Calculated properties

DFT (PBEsol) run on α-cristobalite SiO2(101) with 4.9 single silanols per nm², band of the bend of OH bonded to Hf and Si (one mode per cell) at the reacting site after the step O-HfBr3* + H2S → O-HfBr2(SH)* + HBr (earlier: HfBr4 binds at O-H and loses Br as HBr), 1.6 nm² cell (remark: not checked against measurements; the product may have lower forms) finished: infrared intensity (per cell, field normal to the surface) = 110 km/mol
rev-vdW-DF2 run on CsCl-type RuSi(110) slab with one Rh-for-Ru substitution 2.2 Å below its Ru/Si-terminated surface (remark: this method missed its lab check on pure metals) finished: substitution energy (Rh taken from solid Rh, Ru returned to solid Ru) = -0.28 eV, segregation energy (from the like site 4.2 Å deep, negative if this site is favored) = -0.17 eV
binary-encounter-Bethe (BEB) theory on G0W0 levels//ωB97X-D3(BJ) run on gaseous Al(NEtMe2), name: (ethyldimethylamine)aluminium (remark: not checked against measurements) finished: total electron-impact ionization cross section at 50 eV = 19.1 Å², total electron-impact ionization cross section at 70 eV = 19.2 Å², total electron-impact ionization cross section at 100 eV = 18.0 Å², total electron-impact ionization cross section at 200 eV = 13.7 Å², total electron-impact ionization cross section at 500 eV = 7.76 Å², total electron-impact ionization cross section at 1000 eV = 4.64 Å²
r²SCAN+rVV10 run on single Pd atom adsorbed at a close-packed step of Rh(100) (remark: this method missed its lab check on metal adatoms; the program warned about an electronic state; the slab's magnetism may be an artefact) finished: adsorption energy at the step's foot, from the free atom (negative if bound) = -4.615 eV
DFT (PBEsol) run on amorphous HfO2 with a surface OH density of 6.7 nm⁻², band of the antisymmetric Hf-O stretch of O bonded to two Hf (one mode per cell) at the reacting site after the step O-HfCl3* + H2O → O-HfCl2(OH)* + HCl (earlier: HfCl4 binds at O-H and loses Cl as HCl), 1.2 nm² cell (remark: not checked against measurements; one small patch, and a learned potential made the glass; the product may have lower forms; rough, from few k-points) finished: infrared intensity (per cell, summed over both in-plane directions) = 290 km/mol
r²SCAN+rVV10 run on a-Si3N4 with coverages of 4.3 nm⁻² for F and 4.3 nm⁻² for NH, etch step (*N)3SiF + Cl(g) → (*N)2SiClF + *N• (Cl• breaking the Si-N back bond, from the Si side), at a site with one Si that starts bonded to F at 1.58, N at 1.73, N at 1.77 and N at 1.80 Å, whose 1.80 Å bond breaks, 1.16 nm² cell (remark: this method missed its lab check on barriers; a barrierless path may exist; a lower path may exist; for an etchant aimed at that atom, though a free one may go elsewhere; its edge-sharing tetrahedra may be unusually reactive; one patch of a glass that a learned potential made; one site of one small amorphous model; semilocal DFT tends to lower or remove radicals' barriers; the surface is metastable, as it has a lower form; without the halogen atom's spin-orbit coupling) finished: transition-state energy (relative to the separated reactants) = -0.07 eV
r2SCAN meta-GGA run on zircon-type ZrSiO4, interstitial Pd atom (Pd_i) finished: Bader charge of the Pd atom (defect charge +4) = 1.40 e, Bader charge of the Pd atom (defect charge +3) = 1.14 e, Bader charge of the Pd atom (defect charge +1) = 0.47 e, Bader charge of the Pd atom (defect charge 0) = -0.02 e, Bader charge of the Pd atom (defect charge -2) = -0.71 e, Bader charge of the Pd atom (defect charge -3) = -0.82 e
r2SCAN meta-GGA run on amorphous Ga-Zn oxide (Ga:Zn = 1:1), Zn atom (bonded to 4 O; 3.91 Å from the defect) at an O vacancy holding one H (charge +1; as H on metal; the missing O was bonded to 2 Ga and 1 Zn; nearest metals Ga at 1.8 Å, Zn at 2.0 Å, Ga at 2.8 Å, Ga at 3.5 Å and Ga at 3.6 Å) (remark: not checked against measurements; a learned potential made the glass; without the cell's charged background, about 0.2 eV higher per unit of positive charge; with the core hole its sign may differ) finished: initial-state Zn 1s binding-energy shift (relative to its element's mean in the defect-free film) = -0.32 eV, initial-state Zn 1s binding-energy shift (relative to the same atom without the defect) = -0.09 eV
r²SCAN + T-matrix and Boltzmann transport run on zinc-blende GeSi [F-43m], Sr on Si's site, ordered model, neutral, Sr relaxed off the site, like an interstitial beside a vacancy, 1e20 defects/cm³, 300 K, relaxation-time approximation (remark: this method missed its lab check; rough, as its electronic state depends on the k-points; the real, disordered material conducts heat much less well; rough, as an atom is too loosely held to be harmonic; sensitive to a small gap between the defect's levels) finished: phonon frequency (below which 50% of the heat is carried) = 1.4 THz, phonon mean free path (below which 50% of the heat is carried) = 240 nm
r2SCAN meta-GGA run on sapphire (Al2O3), Pt on the Al site (Pt_Al), net spin 1 μB at charge -4 and 0 μB at charge -5 (remark: it has rearranged away from the named sites; one charge is never the lowest (negative U); the same atoms are lower as another defect; an unsure charge correction; this method missed its lab check) finished: transition level above valence band (-4/-5) = 5.96 eV, transition level below conduction band (-4/-5) = 1.19 eV
CCSD(T)//ωB97X-D3(BJ) run on gas-phase dissociative electron attachment e⁻ + TeMePh → TePh⁻ + CH3 (remark: not checked against measurements) finished: thermochemical threshold energy at 0 K = 0.05 eV
r²SCAN+rVV10 run on amorphous InGaZnO4 with a surface OH density of 6.9 nm⁻², band of the O-H stretch of hydrogen-bonded OH bonded to Ga (one mode per cell) at the reacting site after the step O-H* + O-AlMe2* → (O)2AlMe* + CH4 (earlier: AlMe3 monomer binds at O-H and loses Me as CH4), 1.2 nm² cell (remark: such values missed their lab check in r2SCAN+rVV10; one small patch, and a learned potential made the glass; noisy force constants; the product may have lower forms; rough for a hydrogen-bonded group) finished: anharmonic wavenumber (Morse estimate) = 3469 cm-1
r²SCAN ΔSCF on r²SCAN+rVV10 geometries run on bare (111)-oriented copper surface, C atom (bonded to 3 H and C; C-C 1.51 Å; one of 6 alike) of intact adsorbed Ti(OiPr)4, coverage 0.67 per nm² (remark: not checked against measurements; the hole is probably overscreened in this small cell) finished: core-level C 1s binding-energy shift (relative to C bonded to 3 H and C in gaseous Ti(OiPr)4, after adding the adsorbate-free surface's work function) = -0.02 eV, final-state (screening) part of the C 1s shift (relative to C bonded to 3 H and C in gaseous Ti(OiPr)4, after adding the adsorbate-free surface's work function) = -1.56 eV
r²SCAN+rVV10//rev-vdW-DF2 run on SiH4* → SiH3* + H* on Nb-precovered, Si-terminated NbSi2(10-12) (16.9 Nb/nm²), 1.53 nm² cell (remark: not checked against measurements; the surface itself rearranges; the layer rearranges into a lower form than its reference; an adsorbed state may be short-lived; it may split as it lands; the layer is metastable) finished: reaction energy (each species adsorbed separately) = -0.92 eV
DD-PBE0 on HSE06 geometries run on wurtzite AlN [P63mc], Ca on Al's site next to Ca on Al's site, charge 0, spin 1, about C1 symmetry, nucleus: Al with 4 N at 1.86 to 1.90 Å, 3.81 Å from the atom with the most spin finished: quadrupole coupling eQVzz/h of ²⁷Al = 6.15 MHz, net spin on the atom (in its Voronoi cell) = -0.004 electrons
r²SCAN on HSE06 geometries run on 4H-SiC, Sc-vacancy pair (Sc_Si–V_C), 4H polytype, charge -2, spin 1/2, on the hexagonal site of C and the quasi-cubic site of Si, about Cs symmetry, nucleus: Sc with 4 C at 2.18 to 2.95 Å, part of the defect and with the most spin (remark: transition-metal guests' couplings missed their lab check) finished: isotropic ⁴⁵Sc hyperfine coupling a = 47.2 MHz, axial ⁴⁵Sc hyperfine coupling b (A∥ = a + 2b) = 27.6 MHz
PBEsol ΔSCF on r²SCAN geometries run on Ge, Bi-Sn pair (Bi_Ge–Sn_Ge), at the measured lattice, charge +1, atom: Ge with 3 Ge at 2.43 to 2.44 Å and 1 Bi at 2.67 Å, 2.7 Å from the defect (remark: such values missed their lab check; one k-point can split like atoms by about 0.3 eV) finished: core-level Ge 2p binding-energy shift (relative to the perfect crystal) = 0.32 eV
HSE06 hybrid DFT run on HfZrO4 [Pc], Sc-Sc pair (Sc_Hf–Sc_Hf), polar orthorhombic phase, Hf and Zr in alternate (001) planes, charge -1, spin 1/2, about C1 symmetry, nucleus: O with 1 Hf at 2.02 Å, 1 Zr at 2.12 Å and 1 Sc at 2.16 Å, 2.68 Å from the atom with the most spin (remark: this charge is never the stable one; the sign means little, as η is near 1) finished: quadrupole coupling eQVzz/h of ¹⁷O = 0.92 MHz, field-gradient asymmetry η = 0.97
PBEsol on rescaled r²SCAN geometries run on orthorhombic ZrSi2 [Cmcm], Cl at a vacancy trap on the Zr sublattice (remark: not checked against measurements) finished: log10 of the vacancies per host atom needed to trap half of the Cl (100 °C) = -31.2, log10 of the vacancies per host atom needed to trap half of the Cl (400 °C) = -17.4, log10 of the vacancies per host atom needed to trap half of the Cl (800 °C) = -11.0
PBEsol on HSE06 geometries run on non-crystalline HfO2 layer over a non-crystalline InGaZn4O7 underlayer, interstitial H (charge +1; 1.8 Å into the amorphous HfO2 from the interface; nearest its centre are H at 0.0 Å, O at 1.0 Å and O at 1.7 Å) in a stack (remark: atoms' shifts narrowly missed their lab check; one small model of the interface) finished: initial-state O 1s binding-energy shift caused by the defect (one atom 1.0 Å from the defect's centre) = 1.28 eV, initial-state O 1s binding-energy shift caused by the defect (one atom 1.7 Å from the defect's centre) = 0.41 eV, initial-state O 1s binding-energy shift caused by the defect (one atom 2.4 Å from the defect's centre) = 0.06 eV, initial-state Hf 4f binding-energy shift caused by the defect (one atom 2.4 Å from the defect's centre) = 0.18 eV, initial-state O 1s binding-energy shift caused by the defect (one atom 2.6 Å from the defect's centre) = 0.15 eV, initial-state Hf 4f binding-energy shift caused by the defect (one atom 2.6 Å from the defect's centre, the lower in value of 2 sorts there) = 0.21 eV
PBEsol ΔSCF on r²SCAN+rVV10 geometries run on hydroxylated β-Ga2O3(010), with 5.8 terminal OH and 5.8 bridging OH per nm², Si atom (in Cl5Si2; bonded to 2 Cl and Si, and to 2 O of the surface) of the adsorbed product of the step O-H* + Si2Cl6 → O-Si(SiCl3)Cl2* + HCl (SiCl3 = trichlorosilyl), coverage 0.73 per nm² (remark: not checked against measurements; the product may have lower forms) finished: core-level Si 2p3/2 binding-energy shift (relative to Si bonded to 3 Cl and Si in gaseous Si2Cl6) = -1.89 eV
rev-vdW-DF2 run on a 2-atom Ir cluster on Si(111), with one H on each top Si atom, lowest form found, including any reaction with the surface (remark: the same calculation in r2SCAN+rVV10 missed its lab check; an atom lies within the surface; it reacts with the surface, and a lower structure may well be missing) finished: energy per atom relative to the bulk metal = 1.34 eV
LC-ωPBE-D3(BJ)/SMD//B3LYP-D4 run on reaction in water in which HO2⁻ retains its O–O bond while cleaving the Si–N bond of a Si(CH3)(NH2)2-NHSiH3 cluster used to model SiCN, 3 further explicit waters, etchant at 1 mol/L, associative path (remark: this method missed its lab check) finished: Gibbs energy of the reactant complex relative to the separated reactants (25 °C) = 12.8 kJ/mol, Gibbs energy of the first transition state relative to the separated reactants (Si-O forms, 25 °C) = 44.0 kJ/mol, Gibbs energy of the first intermediate relative to the separated reactants (adduct, 25 °C) = 44.3 kJ/mol, Gibbs energy of the second transition state relative to the separated reactants (H transfer, 25 °C) = 65.4 kJ/mol, Gibbs energy of the second intermediate relative to the separated reactants (adduct, 25 °C) = 63.5 kJ/mol, Gibbs energy of the product complex relative to the separated reactants (25 °C) = -9.9 kJ/mol
ωB97M-V/SMD//B3LYP-D4 run on first transition state in the aqueous cleavage of the Si-F bond of Si(OH)3-F by acid hydrolysis with H3O⁺, 1 further explicit water, etchant at 1 mol/L, associative path; at this point: Si-O forms finished: Si-F Wiberg bond order (bond to the leaving group) = 0.60, intrinsic atomic orbital charge on the central Si = 2.00 e, intrinsic atomic orbital charge on the leaving F = -0.60 e, Si-O Wiberg bond order (forming bond) = 0.14